wurtzite Al0.75Sc0.25N with Be on 2.08% of the cation sites and O on 2.08% of the anion sites, σ = 0, Al35Sc12BeN47O SQS (one configuration), lowest path found for P reversal of 48 f.u., no constraint on the path | r2SCAN+rVV10 | volume per cation site (TS) 22.64 Å3 | transition-state c/a ratio 1.537 | theoretical bandgap energy (at the transition state) 3.2 eV
antipolar orthorhombic (Pbca) Hf0.25Zr0.75O2 doped with 6.25 cat.% Mg, charge-compensated by oxygen vacancies on 3.12% of the O sites, zero stress, one Zr23Hf7Mg2O62 special quasirandom structure (SQS) | r2SCAN+rVV10 | cell volume divided by the number of cation sites 33.39 Å3
antipolar orthorhombic (Pbca) Hf0.25Zr0.75O2 doped with 3.12 cat.% Ca, charge-compensated by oxygen vacancies on 1.56% of the O sites, zero stress, one Zr24Hf7CaO63 special quasirandom structure (SQS) | r2SCAN+rVV10 | cell volume divided by the number of cation sites 33.66 Å3